Simulation summary

Calculations on the indium phosphide/Hg<sub>0.125</sub>Zn<sub>0.875</sub>Se<sub>0.5</sub>Te<sub>0.5</sub> interface, strained to InP (110) with HSE06 with spin–orbit coupling (remark: this method failed a lab check: barrier for electrons) yield an E<sub>c</sub>(Hg<sub>0.125</sub>Zn<sub>0.875</sub>Se<sub>0.5</sub>Te<sub>0.5</sub>) - E<sub>c</sub>(InP) of 0.359 eV.
Calculations on In0.25Al0.75As0.3125P0.6875/Al0.5625Ga0.4375As on GaAs(001) with HSE06 with spin–orbit coupling yield an E<sub>c</sub>(Al<sub>0.5625</sub>Ga<sub>0.4375</sub>As) - E<sub>c</sub>(In<sub>0.25</sub>Al<sub>0.75</sub>As<sub>0.3125</sub>P<sub>0.6875</sub>) of 0.307 eV, an E<sub>v</sub>(In<sub>0.25</sub>Al<sub>0.75</sub>As<sub>0.3125</sub>P<sub>0.6875</sub>) - E<sub>v</sub>(Al<sub>0.5625</sub>Ga<sub>0.4375</sub>As) of -0.379 eV, a calculated energy gap of In<sub>0.25</sub>Al<sub>0.75</sub>As<sub>0.3125</sub>P<sub>0.6875</sub> of 2.029 eV and a calculated energy gap of Al<sub>0.5625</sub>Ga<sub>0.4375</sub>As of 1.956 eV.
Calculations on the In<sub>0.125</sub>Al<sub>0.1875</sub>Ga<sub>0.6875</sub>As<sub>0.125</sub>P<sub>0.875</sub>/AlGaP (68.75% Al) interface, strained to GaAs (001) with HSE06 with spin–orbit coupling yield an E<sub>c</sub>(Al<sub>0.6875</sub>Ga<sub>0.3125</sub>P) - E<sub>c</sub>(In<sub>0.125</sub>Al<sub>0.1875</sub>Ga<sub>0.6875</sub>As<sub>0.125</sub>P<sub>0.875</sub>) of -0.303 eV, an E<sub>v</sub>(In<sub>0.125</sub>Al<sub>0.1875</sub>Ga<sub>0.6875</sub>As<sub>0.125</sub>P<sub>0.875</sub>) - E<sub>v</sub>(Al<sub>0.6875</sub>Ga<sub>0.3125</sub>P) of 0.291 eV, a calculated energy gap of In<sub>0.125</sub>Al<sub>0.1875</sub>Ga<sub>0.6875</sub>As<sub>0.125</sub>P<sub>0.875</sub> of 1.851 eV and a calculated energy gap of Al<sub>0.6875</sub>Ga<sub>0.3125</sub>P of 1.838 eV.
Calculations on the aluminum arsenide/GaAsP (6.25% P) interface, strained to GaAs (001) with HSE06 with spin–orbit coupling yield an E<sub>c</sub>(GaAs<sub>0.9375</sub>P<sub>0.0625</sub>) - E<sub>c</sub>(AlAs) of -0.048 eV, an E<sub>v</sub>(AlAs) - E<sub>v</sub>(GaAs<sub>0.9375</sub>P<sub>0.0625</sub>) of -0.569 eV, a calculated energy gap of AlAs of 1.971 eV and a calculated energy gap of GaAs<sub>0.9375</sub>P<sub>0.0625</sub> of 1.354 eV.
With HSE06 with spin–orbit coupling, we obtain for In0.875Al0.125As/In0.9375Ga0.0625P on In0.9375Ga0.0625P(001) an E<sub>c</sub>(In<sub>0.9375</sub>Ga<sub>0.0625</sub>P) - E<sub>c</sub>(In<sub>0.875</sub>Al<sub>0.125</sub>As) of 0.295 eV, an E<sub>v</sub>(In<sub>0.875</sub>Al<sub>0.125</sub>As) - E<sub>v</sub>(In<sub>0.9375</sub>Ga<sub>0.0625</sub>P) of 0.511 eV, a calculated energy gap of In<sub>0.875</sub>Al<sub>0.125</sub>As of 0.606 eV and a calculated energy gap of In<sub>0.9375</sub>Ga<sub>0.0625</sub>P of 1.412 eV.
Calculations on La0.5Y0.5Ga0.25In0.75O3/LaScO3 on La0.5Y0.5Ga0.25In0.75O3(001) with a dielectric-dependent hybrid with spin–orbit coupling (remark: this method failed a lab check: barrier for electrons) yield an E<sub>c</sub>(LaScO<sub>3</sub>) - E<sub>c</sub>(La<sub>0.5</sub>Y<sub>0.5</sub>Ga<sub>0.25</sub>In<sub>0.75</sub>O<sub>3</sub>) of 1.118 eV.
With HSE06 with spin–orbit coupling, we obtain for the InAlAs (12.5% In)/gallium arsenide interface, strained to GaAs (001) an E<sub>c</sub>(GaAs) - E<sub>c</sub>(In<sub>0.125</sub>Al<sub>0.875</sub>As) of -0.135 eV, an E<sub>v</sub>(In<sub>0.125</sub>Al<sub>0.875</sub>As) - E<sub>v</sub>(GaAs) of -0.430 eV, a calculated energy gap of In<sub>0.125</sub>Al<sub>0.875</sub>As of 1.869 eV and a calculated energy gap of GaAs of 1.304 eV.
With HSE06 with spin–orbit coupling, we obtain for the Al<sub>0.3125</sub>Ga<sub>0.6875</sub>As<sub>0.625</sub>P<sub>0.375</sub>/Al<sub>0.375</sub>Ga<sub>0.625</sub>As<sub>0.1875</sub>P<sub>0.8125</sub> interface, strained to In<sub>0.1875</sub>Ga<sub>0.8125</sub>P (001) an E<sub>c</sub>(Al<sub>0.375</sub>Ga<sub>0.625</sub>As<sub>0.1875</sub>P<sub>0.8125</sub>) - E<sub>c</sub>(Al<sub>0.3125</sub>Ga<sub>0.6875</sub>As<sub>0.625</sub>P<sub>0.375</sub>) of -0.139 eV, an E<sub>v</sub>(Al<sub>0.3125</sub>Ga<sub>0.6875</sub>As<sub>0.625</sub>P<sub>0.375</sub>) - E<sub>v</sub>(Al<sub>0.375</sub>Ga<sub>0.625</sub>As<sub>0.1875</sub>P<sub>0.8125</sub>) of 0.307 eV, a calculated energy gap of Al<sub>0.3125</sub>Ga<sub>0.6875</sub>As<sub>0.625</sub>P<sub>0.375</sub> of 1.907 eV and a calculated energy gap of Al<sub>0.375</sub>Ga<sub>0.625</sub>As<sub>0.1875</sub>P<sub>0.8125</sub> of 2.075 eV.
With HSE06 with spin–orbit coupling, we obtain for the InAlP (25% In)/GaAs<sub>0.5625</sub>P<sub>0.3125</sub>Sb<sub>0.125</sub> interface, strained to GaAs (001) an E<sub>c</sub>(GaAs<sub>0.5625</sub>P<sub>0.3125</sub>Sb<sub>0.125</sub>) - E<sub>c</sub>(In<sub>0.25</sub>Al<sub>0.75</sub>P) of 0.223 eV, an E<sub>v</sub>(In<sub>0.25</sub>Al<sub>0.75</sub>P) - E<sub>v</sub>(GaAs<sub>0.5625</sub>P<sub>0.3125</sub>Sb<sub>0.125</sub>) of -0.918 eV, a calculated energy gap of In<sub>0.25</sub>Al<sub>0.75</sub>P of 2.049 eV and a calculated energy gap of GaAs<sub>0.5625</sub>P<sub>0.3125</sub>Sb<sub>0.125</sub> of 1.354 eV.
With HSE06 with spin–orbit coupling, we obtain for the gallium arsenide/In<sub>0.4375</sub>Al<sub>0.3125</sub>Ga<sub>0.25</sub>As interface, strained to GaAs (001) an E<sub>c</sub>(In<sub>0.4375</sub>Al<sub>0.3125</sub>Ga<sub>0.25</sub>As) - E<sub>c</sub>(GaAs) of -0.078 eV, an E<sub>v</sub>(GaAs) - E<sub>v</sub>(In<sub>0.4375</sub>Al<sub>0.3125</sub>Ga<sub>0.25</sub>As) of 0.021 eV, a calculated energy gap of GaAs of 1.304 eV and a calculated energy gap of In<sub>0.4375</sub>Al<sub>0.3125</sub>Ga<sub>0.25</sub>As of 1.247 eV.
With HSE06 with spin–orbit coupling, we obtain for the gallium nitride/In<sub>0.1875</sub>Al<sub>0.5</sub>Ga<sub>0.3125</sub>N interface, strained to GaN (0001) an E<sub>c</sub>(In<sub>0.1875</sub>Al<sub>0.5</sub>Ga<sub>0.3125</sub>N) - E<sub>c</sub>(GaN) of 0.021 eV, a calculated energy gap of GaN of 3.223 eV and a calculated energy gap of In<sub>0.1875</sub>Al<sub>0.5</sub>Ga<sub>0.3125</sub>N of 3.369 eV.
Calculations on Cd0.375Mg0.625S0.125Te0.875/Hg0.5625Mg0.4375Te on CdTe(001) with HSE06 with spin–orbit coupling yield an E<sub>c</sub>(Hg<sub>0.5625</sub>Mg<sub>0.4375</sub>Te) - E<sub>c</sub>(Cd<sub>0.375</sub>Mg<sub>0.625</sub>S<sub>0.125</sub>Te<sub>0.875</sub>) of -0.674 eV, an E<sub>v</sub>(Cd<sub>0.375</sub>Mg<sub>0.625</sub>S<sub>0.125</sub>Te<sub>0.875</sub>) - E<sub>v</sub>(Hg<sub>0.5625</sub>Mg<sub>0.4375</sub>Te) of -0.376 eV, a calculated energy gap of Cd<sub>0.375</sub>Mg<sub>0.625</sub>S<sub>0.125</sub>Te<sub>0.875</sub> of 2.019 eV and a calculated energy gap of Hg<sub>0.5625</sub>Mg<sub>0.4375</sub>Te of 0.968 eV.
Calculations on the gallium antimonide/AlPSb (87.5% Sb) interface, strained to InAs (001) with HSE06 with spin–orbit coupling yield an E<sub>c</sub>(AlP<sub>0.125</sub>Sb<sub>0.875</sub>) - E<sub>c</sub>(GaSb) of 0.278 eV, an E<sub>v</sub>(GaSb) - E<sub>v</sub>(AlP<sub>0.125</sub>Sb<sub>0.875</sub>) of 0.531 eV, a calculated energy gap of GaSb of 0.610 eV and a calculated energy gap of AlP<sub>0.125</sub>Sb<sub>0.875</sub> of 1.419 eV.
With HSE06 with spin–orbit coupling, we obtain for the InAlP (25% In)/gallium arsenide interface, strained to GaAs (001) an E<sub>c</sub>(GaAs) - E<sub>c</sub>(In<sub>0.25</sub>Al<sub>0.75</sub>P) of 0.078 eV, an E<sub>v</sub>(In<sub>0.25</sub>Al<sub>0.75</sub>P) - E<sub>v</sub>(GaAs) of -0.823 eV, a calculated energy gap of In<sub>0.25</sub>Al<sub>0.75</sub>P of 2.049 eV and a calculated energy gap of GaAs of 1.304 eV.
With HSE06 with spin–orbit coupling, we obtain for the SiGe (31.25% Ge)/SiGe (6.25% Ge) interface, strained to Si (001) an E<sub>c</sub>(Si<sub>0.9375</sub>Ge<sub>0.0625</sub>) - E<sub>c</sub>(Si<sub>0.6875</sub>Ge<sub>0.3125</sub>) of -0.083 eV, an E<sub>v</sub>(Si<sub>0.6875</sub>Ge<sub>0.3125</sub>) - E<sub>v</sub>(Si<sub>0.9375</sub>Ge<sub>0.0625</sub>) of 0.261 eV, a calculated energy gap of Si<sub>0.6875</sub>Ge<sub>0.3125</sub> of 0.896 eV and a calculated energy gap of Si<sub>0.9375</sub>Ge<sub>0.0625</sub> of 1.073 eV.
Calculations on the gallium antimonide/GaAsSb (75% Sb) interface, strained to GaSb (001) with HSE06 with spin–orbit coupling yield an E<sub>c</sub>(GaAs<sub>0.25</sub>Sb<sub>0.75</sub>) - E<sub>c</sub>(GaSb) of -0.292 eV, an E<sub>v</sub>(GaSb) - E<sub>v</sub>(GaAs<sub>0.25</sub>Sb<sub>0.75</sub>) of 0.028 eV, a calculated energy gap of GaSb of 0.589 eV and a calculated energy gap of GaAs<sub>0.25</sub>Sb<sub>0.75</sub> of 0.325 eV.
Calculations on Si0.8125Ge0.1875/Si0.9375Sn0.0625 on Si0.75Ge0.25(001) with HSE06 with spin–orbit coupling yield an E<sub>c</sub>(Si<sub>0.9375</sub>Sn<sub>0.0625</sub>) - E<sub>c</sub>(Si<sub>0.8125</sub>Ge<sub>0.1875</sub>) of -0.007 eV, an E<sub>v</sub>(Si<sub>0.8125</sub>Ge<sub>0.1875</sub>) - E<sub>v</sub>(Si<sub>0.9375</sub>Sn<sub>0.0625</sub>) of -0.033 eV, a calculated energy gap of Si<sub>0.8125</sub>Ge<sub>0.1875</sub> of 1.007 eV and a calculated energy gap of Si<sub>0.9375</sub>Sn<sub>0.0625</sub> of 0.967 eV.
With HSE06 with spin–orbit coupling, we obtain for the AlGaSb (75% Al)/InGaSb (25% In) interface, strained to InAs (001) an E<sub>c</sub>(In<sub>0.25</sub>Ga<sub>0.75</sub>Sb) - E<sub>c</sub>(Al<sub>0.75</sub>Ga<sub>0.25</sub>Sb) of -0.498 eV, an E<sub>v</sub>(Al<sub>0.75</sub>Ga<sub>0.25</sub>Sb) - E<sub>v</sub>(In<sub>0.25</sub>Ga<sub>0.75</sub>Sb) of -0.404 eV, a calculated energy gap of Al<sub>0.75</sub>Ga<sub>0.25</sub>Sb of 1.313 eV and a calculated energy gap of In<sub>0.25</sub>Ga<sub>0.75</sub>Sb of 0.411 eV.
With HSE06 with spin–orbit coupling, we obtain for the SiGe (46.875% Ge)/SiGe (59.375% Ge) interface, strained to Si<sub>0.5</sub>Ge<sub>0.5</sub> (110) an E<sub>c</sub>(Si<sub>0.40625</sub>Ge<sub>0.59375</sub>) - E<sub>c</sub>(Si<sub>0.53125</sub>Ge<sub>0.46875</sub>) of 0.051 eV, an E<sub>v</sub>(Si<sub>0.53125</sub>Ge<sub>0.46875</sub>) - E<sub>v</sub>(Si<sub>0.40625</sub>Ge<sub>0.59375</sub>) of -0.124 eV, a calculated energy gap of Si<sub>0.53125</sub>Ge<sub>0.46875</sub> of 0.998 eV and a calculated energy gap of Si<sub>0.40625</sub>Ge<sub>0.59375</sub> of 0.925 eV.
With HSE06 with spin–orbit coupling, we obtain for the Hg<sub>0.0625</sub>Cd<sub>0.9375</sub>S<sub>0.75</sub>Se<sub>0.25</sub>/Hg<sub>0.125</sub>Mg<sub>0.875</sub>S<sub>0.5625</sub>Se<sub>0.4375</sub> interface, strained to InP (001) an E<sub>c</sub>(Hg<sub>0.125</sub>Mg<sub>0.875</sub>S<sub>0.5625</sub>Se<sub>0.4375</sub>) - E<sub>c</sub>(Hg<sub>0.0625</sub>Cd<sub>0.9375</sub>S<sub>0.75</sub>Se<sub>0.25</sub>) of 0.804 eV, an E<sub>v</sub>(Hg<sub>0.0625</sub>Cd<sub>0.9375</sub>S<sub>0.75</sub>Se<sub>0.25</sub>) - E<sub>v</sub>(Hg<sub>0.125</sub>Mg<sub>0.875</sub>S<sub>0.5625</sub>Se<sub>0.4375</sub>) of 0.435 eV, a calculated energy gap of Hg<sub>0.0625</sub>Cd<sub>0.9375</sub>S<sub>0.75</sub>Se<sub>0.25</sub> of 1.718 eV and a calculated energy gap of Hg<sub>0.125</sub>Mg<sub>0.875</sub>S<sub>0.5625</sub>Se<sub>0.4375</sub> of 2.957 eV.
Calculations on the LaSc<sub>0.75</sub>In<sub>0.25</sub>O<sub>3</sub>/SrZr<sub>0.25</sub>Hf<sub>0.75</sub>O<sub>3</sub> interface, strained to LaSc<sub>0.75</sub>In<sub>0.25</sub>O<sub>3</sub> (001) with a dielectric-dependent hybrid with spin–orbit coupling (remark: this method failed a lab check: barrier for electrons) yield an E<sub>c</sub>(SrZr<sub>0.25</sub>Hf<sub>0.75</sub>O<sub>3</sub>) - E<sub>c</sub>(LaSc<sub>0.75</sub>In<sub>0.25</sub>O<sub>3</sub>) of -0.679 eV.
With HSE06 with spin–orbit coupling, we obtain for the AlGaSb (56.25% Al)/aluminum antimonide interface, strained to Al<sub>0.5625</sub>Ga<sub>0.4375</sub>Sb (001) an E<sub>c</sub>(AlSb) - E<sub>c</sub>(Al<sub>0.5625</sub>Ga<sub>0.4375</sub>Sb) of 0.068 eV, an E<sub>v</sub>(Al<sub>0.5625</sub>Ga<sub>0.4375</sub>Sb) - E<sub>v</sub>(AlSb) of 0.197 eV, a calculated energy gap of Al<sub>0.5625</sub>Ga<sub>0.4375</sub>Sb of 1.239 eV and a calculated energy gap of AlSb of 1.505 eV.
Calculations on Al0.125Ga0.875P/GaAs0.0625P0.9375 on GaP(001) with HSE06 with spin–orbit coupling yield an E<sub>c</sub>(GaAs<sub>0.0625</sub>P<sub>0.9375</sub>) - E<sub>c</sub>(Al<sub>0.125</sub>Ga<sub>0.875</sub>P) of 0.054 eV, an E<sub>v</sub>(Al<sub>0.125</sub>Ga<sub>0.875</sub>P) - E<sub>v</sub>(GaAs<sub>0.0625</sub>P<sub>0.9375</sub>) of -0.130 eV, a calculated energy gap of Al<sub>0.125</sub>Ga<sub>0.875</sub>P of 2.230 eV and a calculated energy gap of GaAs<sub>0.0625</sub>P<sub>0.9375</sub> of 2.154 eV.
With HSE06 with spin–orbit coupling, we obtain for the AlGaN (31.25% Al)/aluminum nitride interface, strained to AlN (0001) an E<sub>c</sub>(AlN) - E<sub>c</sub>(Al<sub>0.3125</sub>Ga<sub>0.6875</sub>N) of 1.064 eV, a calculated energy gap of Al<sub>0.3125</sub>Ga<sub>0.6875</sub>N of 3.965 eV and a calculated energy gap of AlN of 5.636 eV.